- cubic O3Y2 (Ia-3), substitutional Co on the Y site, lowest-energy configuration for each charge state: DD-r²SCAN (remark: the supercell may bias an open shell's anisotropy; not checked against measurements) lowest principal value of the elastic dipole (positive if it expands the crystal) (charge -1, Fermi level at the valence band top) -7.0 eV, middle principal value of the elastic dipole (positive if it expands the crystal) (charge -1, Fermi level at the valence band top) -7.0 eV, highest principal value of the elastic dipole (positive if it expands the crystal) (charge -1, Fermi level at the valence band top) -3.1 eV
- InGaZnO4 glass, one Kr atom, guest stationary in the most stable position of one cell, its centre 2.12 Å from the nearest atom of the empty glass, nearest guest–host pair Kr–Zn at 2.74 Å: r²SCAN+rVV10 (remark: a learned potential made the glass; bonds of the glass change) harmonic wavenumber of the guest with the glass held still (highest mode) 170 cm-1, harmonic wavenumber of the guest with the glass held still (2nd highest mode) 120 cm-1, harmonic wavenumber of the guest with the glass held still (3rd highest mode) 70 cm-1
- beta-Ga2O3 (C2/m), Li on Ga's site next to interstitial H, charge 0, spin 1/2, on the Ga site with 4 O at a mean 1.84 Å, about C1 symmetry, nucleus: H with 1 O at 0.97 Å, part of the defect, 3.36 Å from the atom with the most spin: r²SCAN on HSE06 geometries isotropic ¹H hyperfine coupling a -0.41 MHz, axial ¹H hyperfine coupling b (A∥ = a + 2b) 1.56 MHz, net spin on the atom (in its Voronoi cell) 0.000 electrons
- XeF2 on the bare In0.5Ga0.5As(110) surface, 0.69 intact molecules per nm²: r²SCAN+rVV10 (remark: this method missed its lab check; the alloy is an ordered stand-in; at best metastable, as a reacted form is lower in r2SCAN+rVV10) adsorption energy (negative if bound) -0.67 eV
- reaction of Al(CH3)* with H* forming Al* and CH4* on Al/Ru-terminated RuAl(110): harmonic transition-state theory on r²SCAN+rVV10//rev-vdW-DF2 (remark: the same calculation in rev-vdW-DF2 missed its lab check on barriers; the slab's lower magnetic state isn't used) log10 of the forward rate constant in s⁻¹ (200 °C, per site at unit coverages) -7.3, log10 of the forward rate constant in s⁻¹ (300 °C, per site at unit coverages) -3.8, log10 of the forward rate constant in s⁻¹ (400 °C, per site at unit coverages) -1.4, log10 of the backward rate constant in s⁻¹ (300 °C, per site at unit coverages) 2.0
- gas-phase dissociation Zn(NMe2)2⁺ → Zn(NMe2) + NMe2⁺ (rearranged): ωB97M-V//ωB97X-D3(BJ) (remark: not checked against measurements) dissociation energy at 0 K 1.32 eV
- HfO2 (Pca21), polar orthorhombic, axes b < c < a, shear on the (001) plane along [010], other stress components relaxed: r2SCAN meta-GGA distance between the Hf-O neighbours that the load stretches most (at 10.9% shear strain) 2.402 Å
- Na2Si2O5 glass, reaction Si-O + HF → Si-F + H-O of one molecule with one Si-O bond, single site picked for low TS energy, d(Si–O) = 1.57 Å, attacked Si coordination 4 O, leaving O coordination 1 Si + 3 Na, angles to the bond at that O = 94°, 99°, 127°: PBE0-D3(BJ) on r²SCAN+rVV10 geometries (remark: a learned potential made the glass) theoretical gap of the cell at Γ (before the molecule comes) 6.00 eV, theoretical gap of the cell at Γ (with the molecule beside it, before it reacts) 6.00 eV
- inward diffusion of O at the Si-terminated Mo3Si(110) surface, the most weakly bound atom of an adsorbed layer of 4.4 O atoms/nm² (3 per cell), with the others left on the surface, from its most stable site up to 2.15 Å deep to that 2.15 to 4.3 Å deep: BEEF-vdW on rescaled rev-vdW-DF2 geometries (remark: not checked against measurements; a host atom moved far off its site; not the effective barrier, as the route passes a lower minimum that would trap the atom) energy of the saddle point relative to the starting site (without zero-point energy) 2.12 eV
- alpha-Al2O3 (R-3c), Zn on Al's site next to Zr on Al's site, charge -1, spin 1/2, about C1 symmetry, nucleus: O with 2 Al at 1.78 to 1.88 Å, 1 Zn at 1.95 Å and 1 Zr at 2.14 Å, 2.14 Å from the atom with the most spin: DD-PBE0 on HSE06 geometries isotropic ¹⁷O hyperfine coupling a -7.17 MHz, axial ¹⁷O hyperfine coupling b (A∥ = a + 2b) -3.53 MHz, quadrupole coupling eQVzz/h of ¹⁷O 2.51 MHz, net spin on the atom (in its Voronoi cell) 0.039 electrons
- gas-phase dissociative ionization e⁻ + As(NMe2) → As + NMe2⁺ (rearranged) + 2 e⁻: PBE0-D3(BJ)//ωB97X-D3(BJ) (remark: not checked against measurements; a ground state's spin is unsure) thermochemical threshold energy at 0 K 8.09 eV
- reactant complex of the gas-phase silylation Cu(acac)2 + SiH2Cl2 → Cu(SiHCl2)(acac) + Hacac, doublet; Hacac: acetylacetone (enol), acac: acetylacetonate: ωB97X-D3(BJ) H-O distance (bond that the reaction forms) 2.69 Å, H-O Mayer bond order (bond that the reaction forms) 0.00
- ferroelectric LiO3Ta (R3c), substitutional Nb on the Ta site: HSE06 hybrid DFT (remark: this charge state isn't settled) distance from the Nb atom to its nearest neighbour, O (charge +4) 1.80 Å, displacement of the Nb atom from the lattice site (charge +4) 0.65 Å
- reactant complex of the gas-phase ligand exchange Ru(Me-amd)2(CO)2 + SiH2I2 → Ru(Me-amd)I(CO)2 + SiH2IN(C(CH3)(NCH3))(CH3), singlet; Me-amd: N,N'-dimethylacetamidinate: PW6B95-D3(BJ)//ωB97X-D3(BJ) (remark: not checked against measurements) enthalpy at 298 K relative to the separated reactants -54.2 kJ/mol
- amorphous In-Ga-Zn-O (In:Ga:Zn = 10:1:1), In atom (bonded to 6 O; 3.97 Å from the defect) at an O vacancy with one H 3.3 Å away (charge -1; as H on metal; the missing O was bonded to 2 Ga and 1 Zn; the metals nearest to the vacant site are Ga at 1.6 Å, In at 2.0 Å, Ga at 2.2 Å, Zn at 3.3 Å and In at 3.7 Å): LAK on r²SCAN geometries (remark: such values missed their lab check, which had only other elements; a learned potential made the glass; it may ionize in a larger cell; metals trap two of the electrons, and in HSE06 such forms are almost never as stable as charge +1; includes a lasting rearrangement of the glass) quadrupole coupling C_Q of ¹¹⁵In 57 MHz
- bixbyite In2O3 (Ia-3), complex formed by substitutional Mg on the In site and substitutional Hf on the In site, charge +1, spin 1/2, on the In site with 6 O at a mean 2.18 Å and the In site with 6 O at a mean 2.19 Å, about C1 symmetry, nucleus: In with 5 O at 2.09 to 2.19 Å, 2.58 Å from the atom with the most spin: HSE06 hybrid DFT (remark: the isotropic part lacks core polarization) principal ¹¹⁵In hyperfine value (smallest in size) -212 MHz, principal ¹¹⁵In hyperfine value (middle in size) -216 MHz, principal ¹¹⁵In hyperfine value (largest in size) -218 MHz